Simulation summary

PBEsol predicts that rhombohedral gallium(III) fluoride has a computed band gap of 4.98 eV. In experiments on GaF3 (R-3c), the band gap is 9.6 eV (rhombohedral).